formula  space group  system  functional  remark  result
Ru  Fm-3m  P on Ru's site at the intrinsic stacking fault on (111)  RPBE on rescaled r2SCAN geometries (VASP)  not checked against measurements; the reference site may not be converged  segregation energy at the site closest to the fault plane (negative = bound) 0.312 eV; minimum segregation energy among sites near the fault, negative if attractive -0.021 eV
Ir  #225  substitutional Fe on the Ir site at the (111) intrinsic stacking fault  RPBE on r2SCAN geometries  not checked against measurements  segregation energy at the site closest to the fault plane (negative = bound) -0.234 eV
Ru in place of one Sc atom in the top plane of the Sc-terminated ScSi(010) surface  -  axes c < a < b  RPBE on rescaled rev-vdW-DF2 geometries  the same calculation in rev-vdW-DF2 missed its lab check on pure metals; reference state: run without spin, though it may be magnetic  impurity segregation energy, E(this site) − E(same site type 4.8 Å deep) -0.50 eV
Cu in place of one Si atom 3.1 Å below the Ni-terminated δ-Ni2Si(100) surface  -  axes b < a < c  r2SCAN+rVV10 on rescaled rev-vdW-DF2 geometries  the same calculation in rev-vdW-DF2 missed its lab check on pure metals  impurity segregation energy, E(this site) − E(same site type 3.5 Å deep) 0.21 eV